First-principles data

crystal	symmetry	system	theory	remark	defect formation energy [eV]
Zr2Ti3CrN6	Amm2	neutral vacancy on the N sublattice (site 5 of 6), 24-atom cell, chemical potentials of the pure elements	DFT (r2SCAN)	doubtful: it includes the strain energy of another functional's geometry	3.08
Ti2VSi2Ge	Cmmm	neutral vacancy on the Si sublattice, 36-atom cell, chemical potentials of the pure elements	hybrid DFT (HSE06)	doubtful: it includes the strain energy of another functional's geometry	2.12
Ti3Nb2Al2C3	R-3m	neutral Ti on the Al site, 40-atom cell, chemical potentials of the pure elements	DFT (r2SCAN)	-	1.14
ThIrSi3	I4mm	neutral Ar at an interstitial site, biaxial ε_∥ = -2%, (001) plane in the ordered lattice's basis, cell size 25 atoms, μ_i at pure-element values	DFT (PBEsol)	-	9.48
Mo3VS6Se2	Pm	neutral Se-on-S antisite (site 2 of 6), 24-atom cell, from the pure elements	rVV10	-	0.60
Rb2Zn2OS2	C2/m	neutral vacancy on the S sublattice, 28-atom cell, chemical potentials of the pure elements	DFT (r2SCAN)	-	3.89
Pd3Ni3Ag2Sn4	P2/m	neutral vacancy on the Ag sublattice (site 2 of 2), 24-atom cell, chemical potentials of the pure elements	hybrid DFT (HSE06)	doubtful: it includes the strain energy of another functional's geometry	0.57
CsClF2	Pnnm	neutral vacancy on the F sublattice, 32-atom cell, chemical potentials of the pure elements	PBEsol+D3(BJ)	doubtful: it includes the strain energy of another functional's geometry	2.57